## thortveitite-type In2Ge2O7 (C2/m), Mo substituting for In, 1 in 6
PBEsol+U results
net spin moment of the cell: 2.926 μB
largest spin moment on one atom: 2.323 μB

## Li4NpO5 (I4/m), neutral Li interstitial, 30-atom cell
r2SCAN results
net spin moment of the cell: 4 μB
largest spin moment on one atom: 1.734 μB

## Mg2SiO4 (Cmc21, No. 36), Ga_Si, 1 out of 6
LMBJ results
net spin moment of the cell: 1 μB
largest spin moment on one atom: 0.297 μB

## KH3Cu2S2O10 (C2/m, No. 12), Au_Cu, 1 out of 4
PBEsol results
remark: doubtful: a missing or small moment may come from starting with too little spin, or none
net spin moment of the cell: 2 μB

## low-temperature orthorhombic La2NiO4, Pb_La, 12.5% Pb doping
HISS results
remark: doubtful
net spin moment of the cell: 7 μB
largest spin moment on one atom: 1.627 μB

## CsRbC2 (Pnma), neutral Cs vacancy, 32-atom cell
TASK results
net spin moment of the cell: 1 μB
largest spin moment on one atom: 0.059 μB

## Ca2Al2O5 (Ima2), In substituting for Ca, 1 in 8
mBEEF results
net spin moment of the cell: 1 μB
largest spin moment on one atom: 0.462 μB

## CaF2 (Fm-3m), K substituting for Ca, 25% K
mBJ results
net spin moment of the cell: 1 μB
largest spin moment on one atom: 0.140 μB